Within r²SCAN, calcium hafnate (R3c, #161) is found to have a lattice thermal conductivity along the most conductive direction at 600 K (BTE, r2SCAN) of 4.16 W/mK.

Within r²SCAN, Al2MoO6 (P42/mnm, #136) is found to have a lattice thermal conductivity along the most conductive direction at 600 K (BTE, r2SCAN) of 5.80 W/mK.